| formula | space group | system | functional | remark | result |
|---|---|---|---|---|---|
| SiO2/Si(001) | - | Si atom (bonded to 1 H at 1.50 Å, 1 O at 1.73 Å and 3 Si at 2.35 to 2.53 Å; bonded to the added H; 0.6 Å into the Si from the interface) at a regular Si-Si bond with added H (charge -1; 0.3 Å into the amorphous SiO2 from the interface) in a stack | PBEsol ΔSCF on HSE06 geometries | atoms' shifts narrowly missed their lab check; one small model of the interface; the passivant doesn't stay bonded at the defect; the frozen core made Si's shifts 12% too large in test molecules | core-level Si 2p binding-energy shift (relative to the same atom without the defect) -0.81 eV; initial-state part of the Si 2p shift (relative to the same atom without the defect) -0.82 eV; final-state (screening) part of the Si 2p shift (relative to the same atom without the defect) 0.01 eV |
| Si3N4 with an overlayer of SiO2 | - | Si atom (bonded to 4 N at 1.69 to 1.94 Å; 2.7 Å from the defect's centre; 6.4 Å into the amorphous Si3N4 from the other interface) at an N vacancy (charge +1; 6.2 Å into the amorphous Si3N4 from the interface) in a stack | PBEsol ΔSCF on HSE06 geometries | atoms' shifts narrowly missed their lab check; one small model of the interface; the frozen core made Si's shifts 12% too large in test molecules | core-level Si 2p binding-energy shift (relative to the mean line inside the amorphous Si3N4 without the defect) 1.05 eV; initial-state part of the Si 2p shift (relative to the mean line inside the amorphous Si3N4 without the defect) 1.16 eV; final-state (screening) part of the Si 2p shift (relative to the mean line inside the amorphous Si3N4 without the defect) -0.11 eV |
| amorphous SiO2 with an orthorhombic Hf0.5Zr0.5O2(100) overlayer | - | Si atom (bonded to 4 O at 1.53 to 1.78 Å; 2.6 Å from the defect's centre; 3.3 Å into the amorphous SiO2 from the interface) at an O vacancy (charge +2; 3.0 Å into the amorphous SiO2 from the interface) in a stack | r²SCAN ΔSCF on HSE06 geometries | atoms' shifts narrowly missed their lab check; one small model of the interface; the alloy is an ordered stand-in; the frozen core made Si's shifts 12% too large in test molecules | core-level Si 2p binding-energy shift (relative to the mean line inside the amorphous SiO2 without the defect) 1.82 eV |
| amorphous HfO2 on amorphous SiO2 | - | Si atom (bonded to 4 O at 1.59 to 1.67 Å; 2.2 Å from the defect's centre; 1.0 Å into the amorphous SiO2 from the interface) at interstitial H (charge +1; 0.1 Å into the amorphous SiO2 from the interface) in a stack | HSE06 ΔSCF | atoms' shifts narrowly missed their lab check; one small model of the interface; the frozen core made Si's shifts 12% too large in test molecules | core-level Si 2p binding-energy shift (relative to the mean line inside the amorphous SiO2 without the defect) 0.67 eV |
| ordered Hf0.5Zr0.5O2 | Pc | pair made of La substituting for Zr and Si substituting for Hf, polar orthorhombic phase, Hf and Zr in alternate (001) planes, charge -1, atom: Si with 4 O at 1.65 to 1.70 Å, part of the defect | r²SCAN ΔSCF | such values missed their lab check; the frozen core may make Si's shifts 10 to 20% too large | core-level Si 2p binding-energy shift (relative to Si on Hf's site at charge 0) -0.42 eV; initial-state part of the Si 2p shift (relative to Si on Hf's site at charge 0) -0.37 eV; final-state (screening) part of the Si 2p shift (relative to Si on Hf's site at charge 0) -0.05 eV |
| film of HfO2 on SiO2-covered Si(001) | - | Si atom (bonded to 3 O at 1.60 to 1.80 Å and 1 Hf at 3.02 Å; 1.2 Å from the defect's centre; 0.3 Å into the amorphous HfO2 from the SiO2/HfO2 interface nearest the channel's upper face) at an O vacancy (charge 0; 0.1 Å into the amorphous SiO2 from the SiO2/HfO2 interface nearest the channel's upper face) in a stack | r²SCAN ΔSCF on HSE06 geometries | atoms' shifts narrowly missed their lab check; one small model of the interface; a final state kept from drawing electrons into an empty level; the frozen core made Si's shifts 12% too large in test molecules; includes this model's interface dipole | core-level Si 2p binding-energy shift (relative to the mean line inside the Si without the defect) 2.16 eV |
| film of SiO2 on (001) Si0.75Ge0.25 fully strained to Si | - | Si atom (bonded to 3 Si at 2.32 to 2.36 Å and 1 Ge at 2.40 Å; 3.9 Å from the defect's centre; 6.3 Å into the Si0.75Ge0.25 from the interface) at a Ge vacancy (charge 0; 6.3 Å into the Si0.75Ge0.25 from the interface) in a stack | PBEsol ΔSCF on HSE06 geometries | atoms' shifts narrowly missed their lab check; one small model of the interface; the alloy is an ordered stand-in; the frozen core made Si's shifts 12% too large in test molecules | core-level Si 2p binding-energy shift (relative to the mean line inside the Si0.75Ge0.25 without the defect) -0.27 eV; initial-state part of the Si 2p shift (relative to the mean line inside the Si0.75Ge0.25 without the defect) -0.22 eV; final-state (screening) part of the Si 2p shift (relative to the mean line inside the Si0.75Ge0.25 without the defect) -0.05 eV |
| zinc-blende InP | F-43m | O on P's site next to Si on In's site, charge 0, atom: Si with 1 O at 1.62 Å and 3 P at 2.28 to 2.37 Å, part of the defect | r²SCAN ΔSCF | such values missed their lab check; one k-point can split like atoms by about 0.3 eV; the frozen core may make Si's shifts 10 to 20% too large | core-level Si 2p binding-energy shift (relative to Si on In's site at charge +1) -0.24 eV; initial-state part of the Si 2p shift (relative to Si on In's site at charge +1) -0.53 eV; final-state (screening) part of the Si 2p shift (relative to Si on In's site at charge +1) 0.29 eV |
| monoclinic hafnium dioxide | - | pair made of Si substituting for Hf and Sr substituting for Hf, charge -2, atom: Si with 4 O at 1.62 to 1.71 Å, part of the defect | HSE06 ΔSCF on r²SCAN geometries | such values missed their lab check; the frozen core may make Si's shifts 10 to 20% too large | core-level Si 2p binding-energy shift (relative to Si on Hf's site at charge 0) -0.70 eV |
| HfO2/Si(001) | - | Si atom (bonded to 1 O at 1.68 Å and 2 Si at 2.41 Å; 2.2 Å from the defect's centre; 0.2 Å into the Si from the interface) at an O vacancy with added 2 H (charge +2; 1.4 Å into the amorphous HfO2 from the interface) in a stack | r²SCAN ΔSCF on HSE06 geometries | atoms' shifts narrowly missed their lab check; one small model of the interface; the passivant doesn't stay bonded at the defect; the frozen core made Si's shifts 12% too large in test molecules | core-level Si 2p binding-energy shift (relative to the same atom without the defect) -0.55 eV |
| SiO2/4H-SiC structure (polar faces) after nitridation | - | Si atom (bonded to 4 C at 1.85 to 1.93 Å; 1.8 Å from the defect's centre; 1.4 Å into the 4H-SiC from the interface at the C face (000-1) of 4H-SiC) at a C dangling bond (backed by three Si) (charge 0; spin moment 1 μB; 1.0 Å into the 4H-SiC from the interface at the C face (000-1) of 4H-SiC) in a stack | r²SCAN ΔSCF on HSE06 geometries | atoms' shifts narrowly missed their lab check; one small model of the interface; the mean of any spin-split line; the frozen core made Si's shifts 12% too large in test molecules | core-level Si 2p binding-energy shift (relative to the mean line inside the 4H-SiC without the defect) 0.19 eV |
| pseudomorphic Si0.5Ge0.5/Si(001) | - | Si atom (bonded to 2 Si at 2.34 to 2.35 Å and 2 Ge at 2.38 to 2.44 Å; 3.9 Å from the defect's centre; 4.9 Å into the Si0.5Ge0.5 from the interface) at a Si vacancy (charge -2; 7.7 Å into the Si0.5Ge0.5 from the interface) in a stack | PBEsol ΔSCF on HSE06 geometries | atoms' shifts narrowly missed their lab check; one small model of the interface; not converged with the cell's size; the frozen core made Si's shifts 12% too large in test molecules | core-level Si 2p binding-energy shift (relative to the mean line inside the Si0.5Ge0.5 without the defect) -0.63 eV; initial-state part of the Si 2p shift (relative to the mean line inside the Si0.5Ge0.5 without the defect) -0.55 eV; final-state (screening) part of the Si 2p shift (relative to the mean line inside the Si0.5Ge0.5 without the defect) -0.08 eV |
| SiO2 on polar GaN surfaces | - | Si atom (bonded to 2 O at 1.59 Å, 1 N at 1.82 Å and 1 Si at 2.37 Å; 1.3 Å from the defect's centre; 1.1 Å into the amorphous SiO2 from the interface at the N face (000-1) of GaN) at an O vacancy (charge 0; 1.3 Å into the amorphous SiO2 from the interface at the N face (000-1) of GaN) in a stack | PBEsol ΔSCF on HSE06 geometries | atoms' shifts narrowly missed their lab check; one small model of the interface; the frozen core made Si's shifts 12% too large in test molecules | core-level Si 2p binding-energy shift (relative to the same atom without the defect) -0.52 eV; initial-state part of the Si 2p shift (relative to the same atom without the defect) -0.14 eV; final-state (screening) part of the Si 2p shift (relative to the same atom without the defect) -0.38 eV |
| SiO2 on InGaZnO4 (both amorphous, model 2) | - | Si atom (bonded to 3 O at 1.61 to 1.62 Å and 1 N at 1.71 Å; bonded to the added N; 3.3 Å into the amorphous SiO2 from the interface) at an O vacancy with added N (charge 0; spin moment 1 μB; 1.8 Å into the amorphous SiO2 from the interface) in a stack | HSE06 ΔSCF | atoms' shifts narrowly missed their lab check; one small model of the interface; the mean of any spin-split line; the frozen core made Si's shifts 12% too large in test molecules | core-level Si 2p binding-energy shift (relative to the mean line inside the amorphous SiO2 without the defect) -1.20 eV |
| Si3N4 on polar Al0.25Ga0.75N surfaces | - | Si atom (bonded to 3 N at 1.75 to 1.85 Å and 2 Si at 2.28 to 2.48 Å; 1.3 Å from the defect's centre; 4.7 Å into the amorphous Si3N4 from the interface at the N face (000-1) of Al0.25Ga0.75N) at an N vacancy (charge -1; 5.3 Å into the amorphous Si3N4 from the interface at the N face (000-1) of Al0.25Ga0.75N) in a stack | HSE06 ΔSCF | atoms' shifts narrowly missed their lab check; one small model of the interface; the frozen core made Si's shifts 12% too large in test molecules | core-level Si 2p binding-energy shift (relative to the mean line inside the amorphous Si3N4 without the defect) -1.91 eV |
| wurtzite AlN | P63mc | Ge on Al's site next to Si on Al's site, charge -2, atom: Si with 4 N at 1.65 to 1.81 Å, part of the defect | r²SCAN ΔSCF | such values missed their lab check; the frozen core may make Si's shifts 10 to 20% too large | core-level Si 2p binding-energy shift (relative to Si on Al's site at charge +1) -1.91 eV; initial-state part of the Si 2p shift (relative to Si on Al's site at charge +1) -1.86 eV; final-state (screening) part of the Si 2p shift (relative to Si on Al's site at charge +1) -0.05 eV |